DFT results

crystal	theory	remark	result
SrY2O4(100) with a TaO2(110) overlayer	r2SCAN+rVV10	this method failed a lab check: work of separation	work of separation 1.18 J/m²
CaMg2N2(0001) with a Ge2Sb2Te5(0001) overlayer	r2SCAN+rVV10	-	work of separation 0.50 J/m²; shortest distance across 3.03 Å; interface dipole 0.82 eV
Ti5Si3 on a Cd2SeTe(110) substrate	r2SCAN with HSE06 band edges	this method failed a lab check: a barrier's change between two contacts on one III–V crystal; this method failed a lab check: a barrier's change between two nitrides or other such compounds on Si or Ge	electron barrier -0.38 eV; hole barrier 1.48 eV
BaCO3(101) on a Ba2HfS4(001) substrate	r2SCAN+rVV10 with HSE06 band edges	-	valence offset (film less substrate) -2.13 eV; conduction offset (film less substrate) 2.51 eV
Li3Sb(111) with a Hf(0001) overlayer	r2SCAN+rVV10	this method failed a lab check: work of separation	work of separation 1.41 J/m²
PtSe2/MoTe2 van der Waals heterostructure	r2SCAN+rVV10	-	binding energy 16.06 meV/Å²; spacing 3.653 Å; interface dipole 0.167 eV
Ti3AlC2(0001)/Sr2PdO3(001) stack	r2SCAN+rVV10 with HSE06 band edges	this method failed a lab check: a barrier's change between two metals on one substrate	electron barrier 0.95 eV; hole barrier 1.08 eV
Rb2PtCl6(111) with a V2AlC(0001) overlayer	r2SCAN+rVV10	-	shortest distance across 2.39 Å; interface dipole -0.57 eV
Fddd Ag2SeO4(111) on R-3m RbHoS2(0001)	r2SCAN+rVV10	-	work of separation 1.18 J/m²; shortest distance across 2.50 Å; interface dipole 3.86 eV
Co(0001) on CaTiO3(001) (orthorhombic perovskite structure)	r2SCAN+rVV10 with HSE06 band edges	-	electron barrier 0.14 eV
Ga2AsP(100) [zincblende (110)] with a Bi2S3(100) overlayer	r2SCAN+rVV10	-	work of separation 0.49 J/m²; shortest distance across 2.45 Å; interface dipole -0.61 eV
monolayer BiOBr on Au(111)	r2SCAN+rVV10 with HSE06 band edges	this method failed a lab check: a barrier's change between two contacts, against spectra	hole barrier 3.161 eV